Calculated properties

Within r2SCAN-D4/SMD//B3LYP-D4, the wet-etch step in which H₃PO₄ in water breaks the Si-O bond of the SiO₂ cluster model Si(OH)₂F-OSiH₃ (4 added explicit waters, c(etchant) = 1 mol/L, along the associative path) (remark: this method missed its lab check; the change with temperature is unreliable) is found to have a common logarithm of the transition-state theory (TST) rate per bond per second in 1 molar etchant at 80 °C of 2.8 and a common logarithm of the transition-state theory (TST) rate per bond per second in 1 molar etchant at 160 °C of 2.7.
A Sc substitutional on Hf in ordered Hf₀.₅Zr₀.₅O₂ in Pc (polar orthorhombic phase, Hf and Zr in alternate (001) planes, charge +1, spin 1, about C1 symmetry, nucleus: Zr with 7 O at 2.10 to 2.24 Å, 2.16 Å from the atom with the most spin) was studied in DD-PBE0 on HSE06 geometries (remark: a lower, rearranged state exists; the isotropic part lacks core polarization), where its ⁹¹Zr anisotropic hyperfine coupling constant b (A∥ = a + 2b) equals 0.27 MHz.
An O atom (bonded to 2 Ga and 1 Zn; 3.72 Å from the defect) at interstitial H (charge +1; as a hydroxyl; nearest metals Ga at 2.4 Å, Ga at 2.5 Å, Zn at 2.5 Å, Ga at 2.6 Å and Ga at 3.4 Å) in amorphous Ga-Zn-O with Ga:Zn = 2:1 was studied in LAK on r2SCAN geometries (remark: such values missed their lab check; a learned potential made the glass; includes a lasting rearrangement of the glass), where its ¹⁷O NMR quadrupolar coupling parameter C_Q equals -4.95 MHz.
NO on Se's site in free-standing monolayer 1T-PtSe2 was studied in rev-vdW-DF2 (remark: depends on the cell's size; not checked against measurements), where its formation energy when neutral (from N2 gas, O2 gas and solid Se) equals 1.17 eV.